First-principles data

With r2SCAN+rVV10//rev-vdW-DF2, we obtain for the reaction AlH2(Cp)* → AlH2* + (Cp)* on Al/Ni-terminated NiAl(110) (remark: this method puts whole depositions too far uphill) a ΔE of reaction with adsorbates at infinite separation of 0.20 eV.

With RPBE//rev-vdW-DF2, we obtain for the reaction IrHF5* → IrF5* + H* on Al/Ir-terminated IrAl(110) (remark: this method puts whole depositions too far uphill) a ΔE of reaction with adsorbates at infinite separation of -0.96 eV.